r²SCAN on HSE06 geometries gives Ca on Al's site next to Si on Al's site in wurtzite AlN [P63mc] (charge +1, spin 1/2, about C1 symmetry, nucleus: N with 4 Al at 1.86 to 1.91 Å, 2.79 Å from the atom with the most spin) a ¹⁴N NQCC of -0.12 MHz and a site spin magnetisation (Voronoi-cell integration) of 0.067 electrons.
r²SCAN on HSE06 geometries gives Pd on Ga's site in wurtzite GaN [P63mc] (charge +1, spin 1, about C3v symmetry, nucleus: N with 3 Ga at 1.94 to 1.98 Å and 1 Pd at 2.06 Å, 2.06 Å from the atom with the most spin, mean of 3 alike) a ¹⁴N NQCC of 1.60 MHz and a site spin magnetisation (Voronoi-cell integration) of 0.314 electrons.